Computed values

Calculations on a sheet of ordered GaTe0.5Se0.5 (space group No. 62) (1 monolayer) with r2SCAN+rVV10 yield an ionization potential of 5.73 eV.

With HISS, we obtain for the BaMg2Bi2(101) surface (space group No. 139) (17.6 Å slab) an ionization potential of 4.74 eV.

Calculations on the (11-20) surface of KCuSe (space group P63/mmc) (8.2 Å film) with r2SCAN+rVV10 yield an ionization potential of 3.96 eV.

With HISS, we obtain for the Cs2NiCl5(100) surface (space group No. 107) (14.4 Å slab) an ionization potential of 7.95 eV.

Calculations on the K2AgVSe4(100) surface (space group No. 70) (5.9 Å slab) with HISS yield an ionization potential of 4.42 eV.

Calculations on the ordered In0.8Ga0.2As0.2Sb0.8(100) surface (space group No. 119) (4.5 Å slab) with BEEF-vdW yield an ionization potential of 4.94 eV.

Calculations on the (010) surface of SrTeF6 (space group C2/m) (9.5 Å film) with HISS+SOC yield an ionization potential of 7.60 eV.

With r2SCAN-L, we obtain for a sheet of CaSn2Br6 (space group C2/m) (3 layers) an ionization potential of 6.53 eV.

With DFT (r2SCAN), we obtain for the Pb2HgS2I2(010) surface (space group No. 12) (8.9 Å slab) an ionization potential of 5.98 eV.

With HSE12s, we obtain for the (010) surface of Bi2Te2Se (space group P21/m) (10.8 Å film) (remark: doubtful: the cell's symmetry or starting geometry may have kept it from a lower structure) an ionization potential of 5.51 eV.

Calculations on a (110) film of CaSnO3 (~12 Å thick, indexed on the ordered crystal's axes, outermost Ca replaced by Pb) with hybrid DFT (HSE06) yield an ionization potential of 6.63 eV.

With hybrid DFT (HSE06), we obtain for the Ag2SnTiS4(010) surface (space group No. 31) (13.1 Å slab) an ionization potential of 5.98 eV.

With r2SCAN+rVV10, we obtain for Sn substituting for Sc in a sheet of ScPS4 (1 in 6) an ionization potential of 5.84 eV.

With hybrid DFT (HSE06), we obtain for the FeSeS(001) surface (space group No. 198) (11.0 Å slab) an ionization potential of 5.94 eV.

Calculations on the (11-20) surface of CsRbZn2P2 (space group P-3m1) (10.2 Å film) with r2SCAN+D3(BJ)-ATM yield an ionization potential of 3.46 eV.

With DFT-PBEsol, we obtain for the CuHg2InSe4(010) surface (space group No. 8) (8.4 Å slab) an ionization potential of 5.06 eV.

With DFT-PBEsol, we obtain for the (010) surface of Ti2N2S (space group Cmc21) (5.9 Å film) an ionization potential of 5.14 eV.

With DFT (LDA), we obtain for the Cd2OS(110) surface (space group No. 122) (7.7 Å slab) an ionization potential of 6.04 eV.

Calculations on the La2ScInO6(010) surface (space group No. 14) (5.7 Å slab) with DFT (LDA) yield an ionization potential of 5.23 eV.

Calculations on the Ca2AlBiO6(010) surface (space group No. 14) (11.1 Å slab) with hybrid DFT (HSE06) yield an ionization potential of 6.81 eV.

With DFT (r2SCAN), we obtain for a sheet of SnSe2 (space group R-3m) (2 layers) an ionization potential of 6.33 eV.

With DFT-PBEsol, we obtain for the Bi2InS4I(010) surface (space group No. 12) (7.9 Å slab) an ionization potential of 6.08 eV.

Calculations on a sheet of USeO5 (space group No. 11) (1 monolayer) with rVV10 yield an ionization potential of 7.41 eV.

With vdW-DF2, we obtain for the MgPb4S2Se3(11-20) surface (space group No. 160) (8.3 Å slab) (remark: doubtful: the cells may differ in a second way, such as a distortion that only some of them made, so their differences needn't come from the stated change) an ionization potential of 4.99 eV.

Calculations on the (10-11) surface of CaIr2O6 (space group P-31m) (6.6 Å film) with hybrid DFT (HSE06) (remark: doubtful) yield an ionization potential of 6.20 eV.

Calculations on the (010) surface of orthorhombic-I ZrO2 (space group Pbca) (5.0 Å film) with DFT (r2SCAN) yield an ionization potential of 7.46 eV.

Calculations on the ZrPbO4(110) surface (space group No. 109) (4.9 Å slab) with DFT-PBEsol yield an ionization potential of 7.67 eV.

Calculations on the Pb4CdS3Se2(100) surface (space group No. 107) (4.2 Å slab) with DFT (r2SCAN) yield an ionization potential of 5.28 eV.

With hybrid DFT (HSE06), we obtain for the (110) surface of Hg2As3Br (space group C2/c) (12.1 Å film) an ionization potential of 5.92 eV.

Calculations on a sheet of Sb2SSe2 (space group R3m) (3 layers) with PBEsol+D3 (remark: doubtful) yield an ionization potential of 6.02 eV.

With hybrid DFT (HSE06), we obtain for the NaCd4As3(11-20) surface (space group No. 166) (8.9 Å slab) an ionization potential of 4.70 eV.

With HSEsol, we obtain for the Ga3Al2SbN3As3(10-10) surface (space group No. 157) (15.4 Å slab) an ionization potential of 4.73 eV.